compound; symmetry; theory; r2SCAN+SOC band gap [eV]
InSnCl₃; R3̄, #148; r2SCAN + SOC; 2.88
ordered Cs₀.₅K₁.₅Se; Pmc2₁, #26; r2SCAN + SOC; 2.59
K₄Au₂SbAs; Amm2, #38; r2SCAN + SOC; 1.13
Tl₂HfBr₅Cl; I4mm, #107; r2SCAN + SOC; 3.22
wadeite-type Rb₂ZrSi₃O₉; -; r2SCAN + SOC; 5.63
Pb₂TeO₆; P3̄1c, #163; r2SCAN + SOC; 1.47
CeP₂Se₆; P4₂/m, #84; r2SCAN + SOC; 0.67
Rb₄LaAc₃S₈; R3̄m, #166; r2SCAN + SOC; 3.05
C₁₂H₇Br₂N; P2₁, #4; r2SCAN + SOC; 2.93
Rb₂HgBe₂Br₆; P1̄, #2; r2SCAN + SOC; 4.43
dilithium disulfide; P4₂/mnm, #136; r2SCAN + SOC; 2.03
C₁₀H₉NO₅S; P1̄, #2; r2SCAN + SOC; 3.79
Ba₇TiN₆; Pbcn, #60; r2SCAN + SOC; 1.60
Cs2NaC6N9; P63/m; r2SCAN + SOC; 4.93
ordered FrI₀.₂₅Cl₀.₇₅; Cmmm, #65; r2SCAN + SOC; 4.02
Sr2NF; I41/amd; r2SCAN + SOC; 1.44